TcCsO4 (space group Pnma, #62) by r2SCAN+rVV10 => density 4.28 g/cm³, energy above competing phases -152 meV/atom, cohesive energy 5.02 eV/atom
Re2Ta3 (space group I4/mmm, #139), (001) facet by DFT-r2SCAN => surface energy 3.59 J/m2